We ran r²SCAN on monoclinic VReO4 (C2/m) and found that its shear modulus μ is 126 GPa and its Young's modulus is 325 GPa.